First-principles data

With PBEsol, we obtain for VB3 (R-3m) a c$_{33}$ of 685.2 GPa, a c$_{44}$ of 206.9 GPa, a Voigt-Reuss-Hill Poisson ratio ν$_{VRH}$ of 0.175, a speed of sound (longitudinal, polycrystalline) of 11.42 km s⁻¹, a v$_t$ (polycrystal) of 7.165 km s⁻¹ and an elastic Debye temperature θ$_D$ of 1191 K. Calculations on BCuO$_2$(110) (I$\bar{4}$2d) (15.2 Å thick) with HSE06 yield a theoretical E$_g$ (direct) of 3.046 eV. Calculations on the (110) surface of Ti4FePd3 (P4/mmm) (10.0 Å film) with r2SCAN yield an average nearest-neighbour interatomic distance of 2.586 Å, a geometric slab thickness excluding atomic radii of 8.592 Å and a smallest interatomic separation of 2.347 Å. Calculations on the (10-11) surface of BaCa2Mg2Sn2 (R-3m) (13.0 Å film) with mBEEF yield a vacuum work function of 3.6 eV. Calculations on CoHf$_3$NbSb$_2$Ti$_2$ (Amm2) with MACE-MPA-0 (machine-learned potential) yield a bulk modulus K of 142 GPa. With PBEsol, we obtain for Au$_2$Ca$_2$PSb (P3m1) (remark: doubtful) a DOS near E$_F$ (about ±0.4 eV) of 0.259 states/eV per atom. Calculations on CoFePt(11$\bar{2}$0) (P$\bar{6}$m2) (10.2 Å thick) with SCAN+rVV10 (remark: doubtful: it includes the strain energy of another functional's geometry) yield a specific surface energy of 2.3 J/m². With r²SCAN-L, we obtain for Ag$_2$SrZn (R$\bar{3}$m) a DOS near E$_F$ (about ±0.2 eV) of 0.445 states/eV per atom and an avg. Fermi velocity v$_F$ of 7.565 10⁵ m/s.